Q: What does transition-state theory on ωB97M-V//r2SCAN+rVV10 give for the reaction O-[C3H9Si]* + GaMe3 → O-GaMe2* + [C3H9Si]Me (GaMe3 = trimethylgallium) at a full inhibitor layer of (dimethylamino)trimethylsilane (bound by SiMe3(NMe2) + H* → SiC3H9* + C2H7N; 2.5 per nm²), less one molecule per cell, on amorphous HfO2 with 6.7 OH per 100 Å² of surface (surface cell area 1.19 nm², p = 10 Pa) (remark: not checked against measurements; one patch of a glass that a learned potential made; with estimated vibrations)?
A: The log10 of the net rate per site in s⁻¹, ignoring competing reactions (150 °C) is -18.0, the log10 of the net rate per site in s⁻¹, ignoring competing reactions (250 °C) is -15.0 and the log10 of the net rate per site in s⁻¹, ignoring competing reactions (350 °C) is -13.0.

Task: estimate the transition-state theory on optB88-vdW//r2SCAN+rVV10 result for the reaction [C6H6N]* + InCp → C5H5* + [C6H6N]In (InCp = (cyclopentadienyl)indium) at a full inhibitor layer of aniline (bound by aniline → C6H6N* + ½ H2; 4.5 per nm²) on pristine (100) surface of TiN (surface cell area 1.78 nm², p = 10 Pa) (remark: not checked against measurements; from a constrained structure, not a true saddle; with estimated vibrations).
Answer: log10 of the reaction probability per collision (250 °C) -41.1

Q: What does transition-state theory on HSE06-D3(BJ)//r2SCAN+rVV10 give for the reaction [C4H12NSi]* + CoCp(CO)2 → [C4H12NSi]Co(C5H5)(CO)* + CO (CoCp(CO)2 = dicarbonyl(cyclopentadienyl)cobalt) at a full inhibitor layer of bis(dimethylamino)dimethylsilane (bound by SiMe2(NMe2)2 + H* → SiC4H12N* + C2H7N; 2.1 per nm²) on amorphous SiO2 with 4.1 OH per 100 Å² of surface (surface cell area 1.45 nm², p = 10 Pa) (remark: not checked against measurements; its electronic state is in doubt; one patch of a glass that a learned potential made; the slab has a lower form; with estimated vibrations)?
A: The log10 of the net rate per site in s⁻¹, ignoring competing reactions (150 °C) is -17.8, the log10 of the net rate per site in s⁻¹, ignoring competing reactions (250 °C) is -14.4 and the log10 of the net rate per site in s⁻¹, ignoring competing reactions (350 °C) is -12.2.

Q: What does r2SCAN+rVV10 give for the reaction C5H7N2* + H2O → IMe + OH* at a full inhibitor layer of 1,3-dimethylimidazol-2-ylidene (bound by IMe → C5H7N2* + ½ H2; 3.4 per nm²) on bare tungsten(110) (1.48 nm² supercell) (remark: this method missed its lab check on layers' densities and losses)?
A: The reaction energy (from the separated reactants to the separated products, with the surface annealed) is 0.85 eV.

Q: What does transition-state theory on optB88-vdW//r2SCAN+rVV10 give for the reaction [C5H6O2]H* + Ru(EtCp)(dmpd) → [C5H6O2]Ru(EtCp)* + Hdmpd (Ru(EtCp)(dmpd) = (2,4-dimethylpentadienyl)(ethylcyclopentadienyl)ruthenium) at a full inhibitor layer of acetylacetone (enol) (bound by Hacac → C5H7O2* + ½ H2; 2.5 per nm²), less one molecule per cell, on bare ruthenium(0001) (surface cell area 1.57 nm², p = 10 Pa) (remark: not checked against measurements; with estimated vibrations)?
A: The log10 of the net rate per site in s⁻¹, ignoring competing reactions (150 °C) is -12.7, the log10 of the net rate per site in s⁻¹, ignoring competing reactions (250 °C) is -9.6 and the log10 of the net rate per site in s⁻¹, ignoring competing reactions (350 °C) is -8.1.